Computed values

## Bi₂ScS₄Cl (C2/m)
PBEsol results
remark: doubtful: it relaxed to a cell whose proportions differ from the given one's by over 8%
transverse speed of sound in a polycrystal: 2.327 km/s
elastic Debye temperature: 273.5 K

## Ni₄Sc₃Y (R3̄m), neutral Sc-on-Ni antisite (11-fold site), 32 atoms/cell
r2SCAN results
density of states within about 0.4 eV of the Fermi level: 0.713 states/eV per atom

## ordered SnTe₀.₁₂₅S₀.₈₇₅ (Cm)
r2SCAN+rVV10 results
hole mass (harmonic mean over directions): 0.553 m_e
energy of mixing from SnS and SnTe in the Pnma structure: 21.66 meV/atom

## Zn₄Au₃Ba₂Ge (P4̄m2), neutral Au self-interstitial, 30 atoms/cell
r2SCAN results
density of states within about 0.4 eV of the Fermi level: 0.401 states/eV per atom

## Sr₄Te₃(112̄0) surface (R3̄m), 11.5 Å thick layer
r2SCAN+SOC results
remark: doubtful: it includes the strain energy of another functional's geometry
surface energy: 0.6 J/m2

## Sn₅Cd₄GeO₁₆ (P1̄), neutral Sn self-interstitial, 26 atoms/cell
r2SCAN results
computed widest gap near the Fermi level: 0.774 eV
computed gap between filled and empty levels: 0.774 eV

## InScSe₂(112̄0) surface (R3̄m), 3.9 Å thick layer
HSE06 results
electron affinity: 3.3 eV

## AlV₇ (R3̄m)
vdW-DF3-opt1 results
density of states within about 0.4 eV of the Fermi level: 1.344 states/eV per atom